## Nb3W2 (R-3m)
DFT (r2SCAN) results
crystallographic density Dx: 12.59 g cm⁻³
mean nearest-neighbour (NN) spacing: 2.771 Å
a-axis lattice constant: 4.545 Å
c lattice constant: 14.30 Å
mean Nb-site bond distance (CN = 14): 2.995 Å

## InPO4 (indium(III) phosphate) (I4_1/amd)
DFT (r2SCAN) results
crystallographic density Dx: 5.276 g cm⁻³
mean nearest-neighbour (NN) spacing: 1.652 Å
a-axis lattice constant: 6.684 Å
c lattice constant: 5.912 Å
average distance from In to its 8 nearest neighbors: 2.258 Å
expt.: InPO4 (Cmcm): density 4.9 g/cm³

## MgZnTl2F6 (Fm-3m)
DFT (r2SCAN) results
crystallographic density Dx: 7.379 g cm⁻³
mean nearest-neighbour (NN) spacing: 2.208 Å
a-axis lattice constant: 8.200 Å
average distance from Mg to its 6 nearest neighbors: 2.030 Å
average distance from Zn to its 6 nearest neighbors: 2.069 Å

## Ti3O (Cmcm)
DFT (r2SCAN) results
crystallographic density Dx: 4.585 g cm⁻³
mean nearest-neighbour (NN) spacing: 2.008 Å
a-axis lattice constant: 2.831 Å
cell length b: 10.20 Å
c lattice constant: 8.007 Å
mean O-site bond distance (CN = 9): 2.527 Å

## Ti3PtS3Se5 (P3m1)
r²SCAN+rVV10 results
crystallographic density Dx: 5.436 g cm⁻³
mean nearest-neighbour (NN) spacing: 2.479 Å
a-axis lattice constant: 3.535 Å
c lattice constant: 23.41 Å
mean Ti-site bond distance (CN = 6): 2.515 Å

## WHfS4 (P-6m2)
r²SCAN+D3(BJ) results
crystallographic density Dx: 6.833 g cm⁻³
mean nearest-neighbour (NN) spacing: 2.476 Å
a-axis lattice constant: 3.339 Å
c lattice constant: 12.35 Å
mean Hf-site bond distance (CN = 6): 2.506 Å

## WMoRuCo (Pmm2)
DFT-PBEsol results
crystallographic density Dx: 13.41 g cm⁻³
mean nearest-neighbour (NN) spacing: 2.630 Å
a-axis lattice constant: 2.726 Å
cell length b: 4.319 Å
c lattice constant: 4.626 Å
mean Co-site bond distance (CN = 12): 2.677 Å

## Rb2Na2STe (P4mm)
DFT (r2SCAN) results
crystallographic density Dx: 3.205 g cm⁻³
mean nearest-neighbour (NN) spacing: 3.118 Å
a-axis lattice constant: 4.929 Å
c lattice constant: 8.029 Å
mean radius of the first coordination shell around the rubidium site: 3.788 Å

## RbMgTeI (P3m1)
DFT (r2SCAN) results
crystallographic density Dx: 3.744 g cm⁻³
mean nearest-neighbour (NN) spacing: 2.974 Å
a-axis lattice constant: 4.648 Å
c lattice constant: 8.636 Å
mean Rb-site bond distance (CN = 6): 3.643 Å

## NiLi3 (P4/mmm)
DFT-PBEsol results
crystallographic density Dx: 2.321 g cm⁻³
mean nearest-neighbour (NN) spacing: 2.542 Å
a-axis lattice constant: 2.598 Å
c lattice constant: 8.425 Å
mean radius of the first coordination shell around the lithium site: 2.834 Å

## ordered Cd0.8Hg0.2Te (Imm2)
DFT (r2SCAN) results
crystallographic density Dx: 6.060 g cm⁻³
mean nearest-neighbour (NN) spacing: 2.839 Å
a-axis lattice constant: 4.643 Å
cell length b: 23.19 Å
c lattice constant: 6.556 Å
mean Hg-site bond distance (CN = 4): 2.847 Å

## Zr4SiGe3 (Pm)
DFT (r2SCAN) results
crystallographic density Dx: 6.852 g cm⁻³
mean nearest-neighbour (NN) spacing: 2.671 Å
a-axis lattice constant: 5.384 Å
cell length b: 3.880 Å
c lattice constant: 7.087 Å
conventional unit cell angle β: 90.17 degrees

## Ti2V2CN3 (Imm2)
DFT (r2SCAN) results
crystallographic density Dx: 5.695 g cm⁻³
mean nearest-neighbour (NN) spacing: 2.048 Å
a-axis lattice constant: 4.165 Å
cell length b: 4.194 Å
c lattice constant: 8.401 Å
mean V-site bond distance (CN = 6): 2.094 Å

## BaSr5Ga6 (Cm)
DFT (r2SCAN) results
crystallographic density Dx: 3.928 g cm⁻³
mean nearest-neighbour (NN) spacing: 2.944 Å
a-axis lattice constant: 7.557 Å
cell length b: 13.07 Å
c lattice constant: 8.853 Å
conventional unit cell angle β: 106.1 degrees

## Rh2MnAl (P4/mmm)
DFT (r2SCAN) results
crystallographic density Dx: 8.812 g cm⁻³
mean nearest-neighbour (NN) spacing: 2.602 Å
a-axis lattice constant: 4.246 Å
c lattice constant: 3.008 Å
mean Mn-site bond distance (CN = 8): 2.602 Å

## In3AlN3As (Pmm2)
DFT (r2SCAN) results
crystallographic density Dx: 5.993 g cm⁻³
mean nearest-neighbour (NN) spacing: 2.148 Å
a-axis lattice constant: 3.515 Å
cell length b: 3.704 Å
c lattice constant: 10.39 Å
mean N-site bond distance (CN = 4): 2.152 Å

## VAg2 (P6/mmm)
DFT (r2SCAN) results
remark: not the ground state; doubtful
crystallographic density Dx: 9.260 g cm⁻³
mean nearest-neighbour (NN) spacing: 2.615 Å
a-axis lattice constant: 4.595 Å
c lattice constant: 2.615 Å
mean Ag-site bond distance (CN = 11): 2.812 Å

## Pb2Br2ICl (Pm)
r²SCAN+rVV10 results
crystallographic density Dx: 5.655 g cm⁻³
mean nearest-neighbour (NN) spacing: 3.001 Å
average distance from I to its 3 nearest neighbors: 3.225 Å
average distance from Cl to its 3 nearest neighbors: 2.915 Å

## ordered Sc0.5In0.5N (P2/m)
DFT (r2SCAN) results
crystallographic density Dx: 6.449 g cm⁻³
mean nearest-neighbour (NN) spacing: 2.272 Å
a-axis lattice constant: 5.588 Å
cell length b: 3.257 Å
c lattice constant: 7.971 Å
conventional unit cell angle β: 90.64 degrees

## ordered Sn0.6Si0.4 (Imm2)
DFT (r2SCAN) results
crystallographic density Dx: 4.781 g cm⁻³
mean nearest-neighbour (NN) spacing: 2.605 Å
a-axis lattice constant: 4.303 Å
cell length b: 4.327 Å
c lattice constant: 30.77 Å
mean Sn-site bond distance (CN = 4): 2.699 Å

## La2AgAuIn2Ga4 (C2)
DFT (r2SCAN) results
crystallographic density Dx: 8.169 g cm⁻³
mean nearest-neighbour (NN) spacing: 2.726 Å
a-axis lattice constant: 6.235 Å
cell length b: 11.35 Å
c lattice constant: 6.272 Å
conventional unit cell angle β: 90.98 degrees

## Rb2Hg2TeSe (C2/m)
DFT (r2SCAN) results
crystallographic density Dx: 4.943 g cm⁻³
mean nearest-neighbour (NN) spacing: 2.838 Å
a-axis lattice constant: 19.48 Å
cell length b: 6.810 Å
c lattice constant: 8.689 Å
conventional unit cell angle β: 114.8 degrees

## In3NAs2 (I-4m2)
DFT (r2SCAN) results
crystallographic density Dx: 5.994 g cm⁻³
mean nearest-neighbour (NN) spacing: 2.437 Å
a-axis lattice constant: 4.073 Å
c lattice constant: 16.98 Å
mean N-site bond distance (CN = 4): 2.281 Å

## NdFe2Si2 (I4/mmm)
DFT-PBEsol results
crystallographic density Dx: 6.985 g cm⁻³
mean nearest-neighbour (NN) spacing: 2.420 Å
a-axis lattice constant: 3.961 Å
c lattice constant: 9.459 Å
mean Nd-site bond distance (CN = 18): 3.123 Å